{"formula": "Cu3InC", "sg": "No. 221", "case": "keeping the Ni3InC lattice", "xc": "r²SCAN", "electronic density of states near the Fermi level (within about 0.2 eV) [states/eV per atom]": 0.264}
{"formula": "Mn2SnSe4", "sg": "No. 65", "xc": "optB86b-vdW+SOC", "electronic density of states near the Fermi level (within about 0.2 eV) [states/eV per atom]": 0.173, "max. atomic spin moment m_s [Bohr magnetons]": 4.116, "largest single-atom μ_orb (magnitude) [Bohr magnetons]": 0.020}
{"formula": "Hf2WTiSi4", "sg": "No. 25", "case": "keeping the Nb2WTiSi4 lattice", "xc": "HSE12", "electronic density of states near the Fermi level (within about 0.2 eV) [states/eV per atom]": 0.413}
{"formula": "fluorite-type Al2Cu", "sg": "Fm-3m", "xc": "HSE06", "electronic density of states near the Fermi level (within about 0.2 eV) [states/eV per atom]": 0.231, "mean Fermi speed [10⁵ m/s]": 13.79}
{"formula": "La2Ni2GeAs", "sg": "P-6m2", "xc": "HSEsol", "electronic density of states near the Fermi level (within about 0.2 eV) [states/eV per atom]": 0.373}
{"formula": "Ba2Rh2Si3Ge3", "sg": "No. 5", "xc": "rSCAN", "electronic density of states near the Fermi level (within about 0.2 eV) [states/eV per atom]": 0.398}
{"formula": "Zr2PdAl3", "sg": "No. 166", "xc": "HSE06", "electronic density of states near the Fermi level (within about 0.2 eV) [states/eV per atom]": 0.591, "Voigt–Reuss–Hill shear modulus [GPa]": 84.32, "VRH-averaged elastic modulus E [GPa]": 209.2, "stiffness matrix element C11 [GPa]": 247.9, "stiffness matrix element C12 [GPa]": 60.55, "stiffness matrix element C13 [GPa]": 82.98}
{"formula": "TiSnS2Se2", "sg": "No. 6", "case": "4 GPa", "xc": "LDA", "electronic density of states near the Fermi level (within about 0.2 eV) [states/eV per atom]": 0.283}
{"formula": "C3Si2", "sg": "Imm2", "xc": "HSE06", "electronic density of states near the Fermi level (within about 0.2 eV) [states/eV per atom]": 0.106}
{"formula": "LaCoBN", "sg": "No. 129", "xc": "PBEsol", "remark": "doubtful: the average over energy may be far from the value at the Fermi level itself, and can even change the other way", "electronic density of states near the Fermi level (within about 0.2 eV) [states/eV per atom]": 0.289}
{"formula": "Ti2Se", "sg": "P63/mmc", "case": "-1.2% biaxial strain in the (0001) plane", "xc": "WC", "electronic density of states near the Fermi level (within about 0.2 eV) [states/eV per atom]": 0.614}
{"formula": "Ti4BN3", "sg": "No. 221", "case": "keeping the Hf4BN3 lattice", "xc": "OFR2", "electronic density of states near the Fermi level (within about 0.2 eV) [states/eV per atom]": 0.454}
{"formula": "Ga4AlN4P", "sg": "No. 160", "xc": "LDA", "electronic density of states near the Fermi level (within about 0.2 eV) [states/eV per atom]": 0.079}
{"formula": "Pt2ZrS4Te2", "sg": "No. 156", "xc": "optB88-vdW", "electronic density of states near the Fermi level (within about 0.2 eV) [states/eV per atom]": 0.222}
{"formula": "TaPd6Sb", "sg": "P4/mmm", "xc": "TASK", "electronic density of states near the Fermi level (within about 0.2 eV) [states/eV per atom]": 0.409}
{"formula": "TaVPt6", "sg": "Cmmm", "case": "+0.8% biaxial strain in the (001) plane", "xc": "r²SCAN", "electronic density of states near the Fermi level (within about 0.2 eV) [states/eV per atom]": 0.564, "spin polarization ratio near the Fermi energy [%]": 29.31, "max. atomic spin moment m_s [Bohr magnetons]": 1.548, "energy difference ΔE with respect to the unstrained lattice [meV/atom]": 3.077, "mean biaxial stress (tension positive) [GPa]": 3.987}
{"formula": "TaNbPd4", "sg": "No. 47", "xc": "r²SCAN+SOC", "electronic density of states near the Fermi level (within about 0.2 eV) [states/eV per atom]": 0.600}
{"formula": "HfZrCGe", "sg": "No. 187", "xc": "LDA (VWN)", "electronic density of states near the Fermi level (within about 0.2 eV) [states/eV per atom]": 0.362}
{"formula": "Al2Sc2Zr", "sg": "No. 139", "xc": "WC", "electronic density of states near the Fermi level (within about 0.2 eV) [states/eV per atom]": 0.973}
{"formula": "Lu2Mn3NiSn4", "sg": "No. 21", "case": "keeping the Lu2Mn3NiGe4 lattice", "xc": "HSE06", "electronic density of states near the Fermi level (within about 0.2 eV) [states/eV per atom]": 0.362, "spin polarization ratio near the Fermi energy [%]": -42.04, "max. atomic spin moment m_s [Bohr magnetons]": 3.976}
{"formula": "Ir4Ga3Zn", "sg": "P4/mmm", "xc": "PBEsol", "electronic density of states near the Fermi level (within about 0.2 eV) [states/eV per atom]": 0.186, "Voigt–Reuss–Hill shear modulus [GPa]": 95.41, "VRH-averaged elastic modulus E [GPa]": 253.3, "stiffness matrix element C11 [GPa]": 369.3, "stiffness matrix element C12 [GPa]": 182.9, "stiffness matrix element C13 [GPa]": 183.7}
{"formula": "Ta2WV", "sg": "No. 123", "xc": "HISS+SOC", "electronic density of states near the Fermi level (within about 0.2 eV) [states/eV per atom]": 0.940, "mean Fermi speed [10⁵ m/s]": 4.693}
{"formula": "AgCu2AlS4", "sg": "I-42m", "xc": "PBEsol+D3(BJ)", "electronic density of states near the Fermi level (within about 0.2 eV) [states/eV per atom]": 0.692}
{"formula": "Zr2Ni2GeSi", "sg": "P4mm", "xc": "WC", "electronic density of states near the Fermi level (within about 0.2 eV) [states/eV per atom]": 0.570}
{"formula": "TiRuNiAl", "sg": "No. 216", "case": "keeping the TiFeNiAl lattice", "xc": "HSE06", "electronic density of states near the Fermi level (within about 0.2 eV) [states/eV per atom]": 0.202, "spin polarization ratio near the Fermi energy [%]": 99.84, "max. atomic spin moment m_s [Bohr magnetons]": 0.738}
{"formula": "MgHfZnGa", "sg": "Pmmm", "case": "on the lattice of MgTiZnGa", "xc": "HISS", "electronic density of states near the Fermi level (within about 0.2 eV) [states/eV per atom]": 0.228, "mean Fermi speed [10⁵ m/s]": 8.302}
{"formula": "In5Al", "sg": "No. 12", "xc": "HSE06", "remark": "doubtful: it relaxed to a cell whose proportions differ from the given one's by over 8%", "electronic density of states near the Fermi level (within about 0.2 eV) [states/eV per atom]": 0.378}
{"formula": "PdAu2In", "sg": "No. 119", "xc": "LDA (VWN)", "electronic density of states near the Fermi level (within about 0.2 eV) [states/eV per atom]": 0.402, "mean Fermi speed [10⁵ m/s]": 8.535}
{"formula": "ZrAgZn", "sg": "No. 187", "xc": "PBEsol", "remark": "doubtful", "electronic density of states near the Fermi level (within about 0.2 eV) [states/eV per atom]": 0.591}
{"formula": "V2Al3", "sg": "C2/m", "case": "+1% uniaxial strain along [001]", "xc": "LDA", "electronic density of states near the Fermi level (within about 0.2 eV) [states/eV per atom]": 0.421}
{"formula": "LaPt3Ga4", "sg": "No. 123", "xc": "N12", "electronic density of states near the Fermi level (within about 0.2 eV) [states/eV per atom]": 0.476}
{"formula": "TaGeAs", "sg": "No. 107", "xc": "LDA", "electronic density of states near the Fermi level (within about 0.2 eV) [states/eV per atom]": 0.411, "mean Fermi speed [10⁵ m/s]": 7.087, "Voigt–Reuss–Hill shear modulus [GPa]": 112.0, "VRH-averaged elastic modulus E [GPa]": 274.1, "stiffness matrix element C11 [GPa]": 279.2, "stiffness matrix element C12 [GPa]": 132.2}